Computed values

PBEsol on r2SCAN+rVV10 geometries predicts that a vacuum-separated HfO2 (111) slab containing 5 cation planes and constructed from the non-centrosymmetric orthorhombic structure (space group Pca2_1) (polarization along c, chlorine substituted for oxygen 2:1 on both surfaces, 1 O replaced per surface per 45 Å² cell) (remark: not checked against measurements; it may have no barrier to the lower form; only metastable) has a vacuum level of the positively polarized surface relative to the negatively polarized surface of -1.87 eV.